HgPaF6 (Fm-3m)
functional: DFT-r2SCAN
calculated band gap: 0.84 eV

In4MgSn3 (Immm)
functional: DFT-r2SCAN
calculated band gap: 0.00 eV

Ag2AuBi (Cmcm)
functional: DFT-HSE06
calculated band gap: 0.00 eV

CuLiN2Sr2 (P42/mnm)
functional: DFT-HSE06
calculated band gap: 1.32 eV

AgBiCaF6 (P42nm)
functional: GW (G₀W₀@r2SCAN)
calculated band gap: 6.74 eV

Te3ThTl2 (C2/m)
functional: DFT-HSE06
calculated band gap: 1.75 eV

CeEuO2Br2 (P4mm)
functional: DFT-HSE06
calculated band gap: 0.36 eV

Fr2KNbTe4 (I-42m)
functional: r2SCAN+rVV10
calculated band gap: 1.41 eV